Experiment gives CdIn2Te4 (defect chalcopyrite, I-4) a density of 5.9 g/cm³.
Q: What does r2SCAN give for CdIn2Te4 (Ama2)?
A: The ρ is 5.541 g/cm³, the mean nearest-neighbour distance is 2.801 Å, the cell length a is 9.005 Å, the length of lattice vector b is 8.995 Å and the c-axis length is 12.62 Å.